Simulation summary

[r2SCAN+rVV10] Mg3CdTe4 (P-43m), Cu on Mg's site, an ordered alloy: nearest-neighbour Cu–Te distance, charge state +1 = 2.57 Å, distance of the Cu atom from the lattice site, charge +1 = 0.07 Å, nearest-neighbour Cu–Te distance, charge state 0 = 2.60 Å, distance of the Cu atom from the lattice site, charge 0 = 0.00 Å, nearest-neighbour Cu–Te distance, charge state -1 = 2.61 Å, distance of the Cu atom from the lattice site, charge -1 = 0.01 Å